First-principles data

Compound, Symmetry, Functional, Shear modulus [GPa], Young's modulus [GPa]
Bi4Si3Se12, I-43d, r2SCAN, 15, 36
Mg4NiRh6As6, P42/mmc, r2SCAN, 66, 171
U3Ni3Sb4, I-43d, PBEsol, 63, 163
Sn4Se3S5, R3m, r²SCAN+rVV10, 29, 71
BaZr6Pb, Cmcm, PBEsol, 23, 61
NdCuGe, I41md, r2SCAN, 45, 116
Lu3Y2Ge3, P63/mcm, r2SCAN, 57, 138
Y4MgGeSi2, I4/mcm, r2SCAN, 47, 116
PaNi, Cmcm, r2SCAN, 29, 80
BaAg2SiSe4, I222, r²SCAN+rVV10, 17, 45
CaRhO3, I4/m, r2SCAN, 81, 207
BaZn(PO4)F, P1, r2SCAN, 18, 50